[DFT-r2SCAN] tetragonal Ni₁₄SbV (P4/mmm, No. 123): total magnetic moment per atom = 0.36 μB per atom
[DFT-r2SCAN] rhombohedral In₃IrNa₃O₈ (R3̄m, No. 166): mean Bader effective charge Q_B of Na = 0.88 e, mean Bader effective charge Q_B of In = 1.88 e, mean Bader effective charge Q_B of Ir = 1.70 e, mean Bader effective charge Q_B of O = -1.25 e